According to r²SCAN+rVV10, P42/nmc Hf0.5Zr0.5O2 containing 6.25 cation% Y, 6.25 cation% Sc and compensating vacancies on 3.12% of O sites (stress-free, Hf14Zr14Y2Sc2O62 SQS supercell, one configuration) (remark: this method missed its lab check; the tetragonal cell is distorted, and is tetragonal only on average) has an average clamped static dielectric constant of 33.4, a smallest principal component of the clamped static dielectric tensor of 21.3, an intermediate principal component of the static permittivity tensor (clamped) of 36.6 and an ε_max^S (static, largest principal value) of 42.4. According to DFT-LDA, gadolinium-doped ZrO2 in the polar Pca2_1 phase, Gd on 18.8% of cation sites with compensating V_O on 4.69% of O sites (stress-free, Zr26Gd6O61 SQS supercell, one configuration) (remark: the polar phase is strongly distorted; a more distorted form of the stress-free polar phase is lower) has an average clamped static dielectric constant of 32.6, a static dielectric tensor component ε11 at fixed strain, with 1 along the long axis a of 23.9, a static dielectric constant along b at fixed strain of 27.5 and a static relative permittivity εr along the polar c-axis at constant strain of 46.3. According to DFT-LDA, polar orthorhombic (Pca21) ZrO2 ((111)-oriented film, +3% biaxial strain) (remark: not checked against measurements) has an average clamped static dielectric constant of 29.4, a static dielectric constant perpendicular to the film plane at constant strain of 28.6, a mean electronic dielectric constant of 5.48, a static dielectric tensor component ε11 at fixed strain, with 1 along the long axis a of 22.9, a static dielectric constant along b at fixed strain of 31.7 and a static relative permittivity εr along the polar c-axis at constant strain of 33.6. According to DFT (PBEsol), polar HfO2 (Pca2_1, No. 29) with 12.5% Al occupancy of the cation positions, the dopants grouped on adjoining sites and 3.12% of the O positions left empty to compensate (no applied stress or strain, modeled with a Hf28Al4O62 cell) has an average clamped static dielectric constant of 21.2, a static dielectric tensor component ε11 at fixed strain, with 1 along the long axis a of 18.4, a static dielectric constant along b at fixed strain of 22.8 and a static relative permittivity εr along the polar c-axis at constant strain of 22.4. At the r2SCAN meta-GGA level, polar orthorhombic (Pca21) ZrO2 with Ge on 6.25% of the cation sites ((111) film at +2% biaxial strain, one quasi-random Zr30Ge2O64 cell) (remark: not checked against measurements; the polar phase is strongly distorted) shows an average clamped static dielectric constant of 32.4, a static dielectric constant perpendicular to the film plane at constant strain of 33.5, a mean electronic dielectric constant of 4.94, a static dielectric tensor component ε11 at fixed strain, with 1 along the long axis a of 20.6, a static dielectric constant along b at fixed strain of 35.8 and a static relative permittivity εr along the polar c-axis at constant strain of 40.8. According to DFT-LDA, m-phase ZrO2 (P21/c) containing strontium at 3.12% and molybdenum at 3.12% of all cations (stress-free, Zr30SrMoO64 SQS supercell, one configuration) has an average clamped static dielectric constant of 20.5, a smallest principal component of the clamped static dielectric tensor of 16.6, an intermediate principal component of the static permittivity tensor (clamped) of 21.5 and an ε_max^S (static, largest principal value) of 23.4. According to r²SCAN+rVV10, Hf0.5Zr0.5O2:Mg (3.12 cat%) in the monoclinic P21/c phase with compensating V_O on 1.56% of sites (in-plane lattice fixed to the polar phase's (001) plane at -2% biaxial strain, most stable orientation of this phase, one Zr16Hf15MgO63 special quasirandom structure) (remark: not checked against measurements) has an average clamped static dielectric constant of 17.3, a static permittivity normal to the film at fixed strain, with its long axis along the film's normal and its twofold axis in the film's plane of 15.0, a mean electronic dielectric constant of 4.70, a smallest principal component of the clamped static dielectric tensor of 14.6, an intermediate principal component of the static permittivity tensor (clamped) of 18.2 and an ε_max^S (static, largest principal value) of 19.1. At the r²SCAN+rVV10 level, orthorhombic Pca2_1 ZrO2 with Gd and Si on 12.5% and 6.25% of the cation sites and compensating V_O on 3.12% of the O sites (stress-free, Zr26Gd4Si2O62 SQS supercell, one configuration) (remark: the polar phase is strongly distorted) shows an average clamped static dielectric constant of 34.0, a static dielectric tensor component ε11 at fixed strain, with 1 along the long axis a of 22.5, a static dielectric constant along b at fixed strain of 28.4 and a static relative permittivity εr along the polar c-axis at constant strain of 51.0. At the DFT (PBEsol) level, ZrO2:Sc (6.25 cat%) in the monoclinic P21/c phase with compensating V_O on 1.56% of sites (in-plane lattice fixed to the polar phase's (001) plane at -1% biaxial strain, most stable orientation of this phase, one Zr30Sc2O63 special quasirandom structure) (remark: not checked against measurements) shows an average clamped static dielectric constant of 19.6, a static permittivity normal to the film at fixed strain, with its long axis along the film's normal and its twofold axis in the film's plane of 16.7, a mean electronic dielectric constant of 5.27, a smallest principal component of the clamped static dielectric tensor of 16.5, an intermediate principal component of the static permittivity tensor (clamped) of 20.8 and an ε_max^S (static, largest principal value) of 21.5. According to r2SCAN meta-GGA, P42/nmc tetragonal HfO2, Ca on 6.25% of cation sites, compensating O vacancies on 3.12% of O sites (in-plane lattice fixed to the polar phase's (111) plane at +2% biaxial strain, most stable orientation of this phase, one Hf30Ca2O62 special quasirandom structure) (remark: the same calculation in r2SCAN+rVV10 missed its lab check; the tetragonal cell is distorted, and is tetragonal only on average; functionals disagree widely) has an average clamped static dielectric constant of 57.8, a static εzz at fixed strain, z along the film normal and the fourfold axis at about 55° to z of 23.2, a smallest principal component of the clamped static dielectric tensor of 21.2, an intermediate principal component of the static permittivity tensor (clamped) of 25.4 and an ε_max^S (static, largest principal value) of 126.8. According to DFT-LDA, P42/nmc tetragonal Hf0.5Zr0.5O2, Sc on 18.8% of cation sites, compensating O vacancies on 4.69% of O sites (stress-free, Hf13Zr13Sc6O61 SQS supercell, one configuration) (remark: the same calculation in r2SCAN+rVV10 missed its lab check; nearer to cubic than to tetragonal) has an average clamped static dielectric constant of 30.8, a smallest principal component of the clamped static dielectric tensor of 26.4, an intermediate principal component of the static permittivity tensor (clamped) of 30.4 and an ε_max^S (static, largest principal value) of 35.8. According to r2SCAN meta-GGA, gadolinium-doped ZrO2 in the polar Pca2_1 phase, Gd on 6.25% of cation sites with compensating V_O on 1.56% of O sites ((111) film, equibiaxial strain -2%, one SQS realization, cell contents Zr30Gd2O63) (remark: not checked against measurements; the polar phase is strongly distorted) has an average clamped static dielectric constant of 30.4, a static dielectric constant perpendicular to the film plane at constant strain of 30.6, a mean electronic dielectric constant of 4.97, a static dielectric tensor component ε11 at fixed strain, with 1 along the long axis a of 22.0, a static dielectric constant along b at fixed strain of 30.4 and a static relative permittivity εr along the polar c-axis at constant strain of 38.8.